First-principles data

Compound  Symmetry  Case  Functional  Remark  Highest Γ-point phonon frequency [cm-1]
Hg$_3$Zn$_5$S$_5$Se$_3$  P3m1  -  MACE-MPA-0 (machine-learned potential)  without LO-TO splitting  302
CeLi2Au3  P4/mmm  -  SevenNet-l3i5 (machine-learned potential)  without LO-TO splitting  346
LiIrSn2O6  R3  -  GGA-PBEsol  without LO-TO splitting  604
manganese vanadium boride MnV$_2$B$_4$  Immm  -  GGA-PBEsol  without LO-TO splitting  969
Rb$_3$SbTe$_4$  I-43m  -  MACE-MPA-0 (machine-learned potential)  without LO-TO splitting  179
GaAl$_3$BP$_5$  R3m  -  PET-MAD-S 1.6 (machine-learned potential)  without LO-TO splitting  701
Cr-Fe compound Cr$_3$Fe  Pm-3n  -  HSEsol  doubtful; without LO-TO splitting  319
mercury zinc telluride HgZn$_6$Te$_7$  R3m  -  Stillinger-Weber (force field)  without LO-TO splitting  277
NbAu4  I4/mmm  -  SevenNet-l3i5 (machine-learned potential)  without LO-TO splitting  204
Cu6TaVTe8  P-4m2  -  MACE-MPA-0 (machine-learned potential)  without LO-TO splitting  271
Zn8Sn  I4/mmm  -  LDA  without LO-TO splitting  211
Ti-Cu-Co compound Ti$_5$Cu$_3$Co$_2$  P3m1  -  PET-OMat-S (machine-learned potential)  without LO-TO splitting  243
Hf-Ta compound HfTa  Pm-3m  -1.5% biaxial strain in the (001) plane  PET-OMAD-S (machine-learned potential)  without LO-TO splitting  142
VWSiC$_3$  P3m1  -  PET-MAD-S 1.6 (machine-learned potential)  without LO-TO splitting  769
Y-Hf-Ta-Zn compound Y$_2$HfTaZn$_{12}$  P-6m2  -  MACE-MPA-0 (machine-learned potential)  without LO-TO splitting  186
Ta2Au2C  R-3m  -  MACE-MPA-0 (machine-learned potential)  without LO-TO splitting  434
MoZn4Cd2  I4/mmm  -  GGA-PBEsol  without LO-TO splitting  236
zirconium copper silicide ZrCuSi  P6$_3$/mmc  -  SevenNet-0 (machine-learned potential)  without LO-TO splitting  328
Ti-Fe-Co compound Ti$_2$FeCo  P4/mmm  -  GGA-PBEsol  without LO-TO splitting  345
Co-Al compound CoAl$_2$  Fm-3m  -  LDA  without LO-TO splitting  339
ordered Hf$_{0.5}$Ti$_{0.5}$S$_2$  I-4  -  GGA-PBEsol  without LO-TO splitting  412
barium gallium oxide Ba$_2$GaO$_4$  I4/mmm  -  GGA-PBEsol  without LO-TO splitting  503
BeCd6S7  R3  -  GGA-PBEsol  without LO-TO splitting  493
potassium scandium thallium bromide K$_2$ScTlBr$_6$  R3  -  PET-MAD-S 1.6+D3(BJ) (machine-learned potential)  without LO-TO splitting  266